crystal; space group; case; theory; remark; result
α-Al2O3; R-3c; Ir on Al's site, net spin 2 μB at charge +2 and 1 μB at charge +1; r2SCAN; this method missed its lab check; "transition level above valence band (+2/+1) 0.59 eV; transition level below conduction band (+2/+1) 6.56 eV"
clean (110) surface of molybdenum; -; "reaction [C4H9S]* + MoCl5 → Cl* + [C4H9S]MoCl4* at a full inhibitor layer of butanethiol (bound by BuSH → C4H9S* + ½ H2; 5.9 per nm²), less one molecule per cell,, cell footprint 1.54 nm²"; optB88-vdW//r2SCAN+rVV10; "not checked against measurements; the top may be a constrained point on the way into the layer"; transition-state energy (relative to the separated reactants) -1.39 eV
α-quartz SiO₂(0001) (9.7 geminal silanols per nm²) with adsorbed H₂S; -; intact molecule, surface coverage 0.70 nm^-2; r2SCAN+rVV10; -; "deformation energy of the surface 0.01 eV; deformation energy of the adsorbate 0.00 eV; interaction energy of the deformed adsorbate and surface -0.28 eV; nonlocal dispersion term of the adsorption energy -0.12 eV; zero-point energy change on adsorption 0.04 eV; highest harmonic wavenumber of the adsorbate 2708 cm-1"
β-silicon nitride; #176; iron-for-silicon substitution, charge -2, spin 2, about Cs symmetry, nucleus: N with 2 Si at 1.66 Å and 1 Fe at 1.97 Å, 1.97 Å from the atom with the most spin; HSE06; the sign means little, as η is near 1; "quadrupole coupling eQVzz/h of ¹⁴N -1.50 MHz; field-gradient asymmetry η 0.96"